compound, case, method, remark, result
CH₃NCH₂ on Al-terminated ZrAl₃(110) with the ZrAl₃-type (D0₂₃) structure, -, rev-vdW-DF2, this method missed its lab check on binding energies, adsorption free energy in the harmonic approximation at 200 °C and 10 Pa -0.22 eV; adsorption free energy in the harmonic approximation at 300 °C and 10 Pa 0.06 eV; adsorption free energy in the harmonic approximation at 400 °C and 10 Pa 0.33 eV
α-cristobalite SiO₂(101) with a single-silanol surface concentration of 4.9 × 10¹⁴ cm⁻², "reaction O-InEt2* + H2O → O-InEt(OH)* + C2H6 (co-reactant's ligand exchange; following O-H* + InEt3 → O-InEt2* + C2H6; the grafted In is bonded to one O and one OH of the surface), 1.63 nm² supercell", HSE06-D3(BJ)//r2SCAN+rVV10 with a CCSD(T) cluster correction, not checked against measurements; includes a rearrangement of the surface, adsorption energy prior to reaction (negative values indicate binding) -0.74 eV
alpha-Al₂O₃, "Zr(Al)–Ca(Al) complex, ground-state configuration in each charge state", r²SCAN, not checked against measurements, "relaxation volume in charge state 0 22.8 Å3; formation energy sensitivity to equibiaxial tensile strain in the (001) plane for the defect with charge 0, ∂E_form/∂ε -693 meV/%; ∂E_form/∂ε for [100] uniaxial loading with free lateral relaxation, tensile strain positive, charge 0 -244 meV/%"
bare TiN(100), "surface Ti atom (bonded to 5 N and H, and to C of the adsorbate; 0.1 Å below the adsorbate-free surface's top heavy atom) beside the adsorbed product of the step AlMe2* → AlMe* + Me* (earlier: AlMe3 monomer dissociates at its bond to Me), coverage 0.86 per nm²", r2SCAN+rVV10, the program warned about the relaxation's electronic state; the product may have lower forms, shortest Ti–N bond length 2.07 Å; Ti-N bond length (max) 2.13 Å; bond length d(Ti-H) 2.20 Å; Ti–C bond length to the adsorbate 2.65 Å